First-principles data

Q: What does PBEsol give for Sr4RuFeO8 (Cmmm)?
A: The DOS within ~0.4 eV of EF is 0.387 states/eV per atom, the electron spin polarization in an energy window around EF is -42.80 % and the largest local magnetic moment (spin contribution) is 2.246 Bohr magnetons.

Q: What does HSE06 give for Pd on the Pt site (Pd_Pt) (site 2 of 4) in Ca2HfPt7P3 (F222) (1 in every 14 substituted)?
A: The substitution energy is 0.2 eV.

Q: What does r2SCAN+rVV10 give for a (001) slab of tetragonal yttrium dicarbide (I4/mmm) (6.1-Å-thick slab)?
A: The surface formation energy is 1.3 J m⁻².

Q: What does SevenNet-l3i5 (machine-learned potential) give for the (11-20) surface of BiGaTeO6 (P312) (5.2 Å film)?
A: The surface formation energy is 0.9 J m⁻².

Q: What does LDA give for the neutral Cu interstitial (Cu_i) in ordered In0.4Ga0.6N (I-4m2) (50-atom supercell, elemental reference states) (remark: doubtful: it includes the strain energy of another functional's geometry)?
A: The formation enthalpy is 3.3 eV.

Task: estimate the HSE06 result for a (10-11) slab of MgNi2In4 (R-3m) (7.4-Å-thick slab).
Answer: workfunction 4.0 eV

Q: What does TPSS give for Cl on a lattice site (Cl_C) in 3R graphite (carbon) (doped with 3.12% chlorine)?
A: The theoretical E_gap (HOMO-LUMO) is 0.000 eV.

Q: What does PET-OMat-S (machine-learned potential) give for the (100) surface of AgZnVO4 (I-4) (12.6 Å film)?
A: The surface formation energy is 0.4 J m⁻².

Q: What does LDA give for Ga on the B site (Ga_B) (site 4 of 4) in TiNb3B4 (Pmm2) (1 in every 16 substituted) (remark: doubtful: it includes the strain energy of another functional's geometry)?
A: The substitution energy is 2.3 eV.

Q: What does PBEsol give for MnO2 (Pnnm)?
A: The unit-cell edge length a is 4.326 Å, the b lattice parameter is 4.412 Å and the lattice constant c is 2.828 Å.

Task: estimate the r2SCAN+D3(BJ) result for a nanosheet of Sn4GeS4Se6 (Cm) (N = 2 layers).
Answer: theoretical direct gap Eg,dir 0.861 eV

Task: estimate the HSE06 result for a neutral Ir vacancy in Mg2IrSi2 (P4/mbm) (40-atom cell, from the pure elements) (remark: doubtful: it includes the strain energy of another functional's geometry).
Answer: formation enthalpy 4.7 eV